DFT results

Pb5Ge4Si7 [Pm, No. 6] / BEEF-vdW / density of states within about 0.4 eV of the Fermi level 0.223 states/eV per atom
LuCo2As2 [I4/mmm, No. 139] / PBEsol / density of states within about 0.2 eV of the Fermi level 0.473 states/eV per atom / spin polarisation near the Fermi level -12.84 % / largest spin moment on one atom 0.674 μB / magnetocrystalline anisotropy per volume (positive for an easy axis) 1.174 MJ/m³ / orbital moment of the most magnetic element 0.049 μB / shear modulus (Hill average) 65.46 GPa
Ir7Ni2 [P-31m, No. 162], constrained to the Co7Ni2 lattice / LDA / density of states within about 0.2 eV of the Fermi level 0.843 states/eV per atom
W3Au [Pm-3n], -1.6% uniaxial strain along [111] / v2-sregTM (remark: doubtful) / density of states within about 0.2 eV of the Fermi level 0.611 states/eV per atom
CaZn2O3 [Immm], at 10 GPa / r2SCAN / volume 10.8 Å³ per atom
hexagonal zirconium monoxide, +1.5% biaxial strain parallel to (0001), zero out-of-plane strain / PBEsol / density of states within about 0.2 eV of the Fermi level 0.067 states/eV per atom / energy relative to the unstrained cell 7.787 meV/atom / mean in-plane stress, positive in tension 6.618 GPa
WNi4Al3 [I4/mmm, No. 139] / PBEsol (remark: without LO-TO splitting) / highest zone-center phonon frequency 372 cm⁻¹
Hg3Zn4S3Te4 [R3m, No. 160] / PET-OMat-S (machine-learned potential) / shear modulus (Hill average) 16.97 GPa / Young's modulus (Hill average) 44.95 GPa / elastic constant C11 62.35 GPa / elastic constant C12 27.82 GPa / elastic constant C13 30.09 GPa / elastic constant C33 87.89 GPa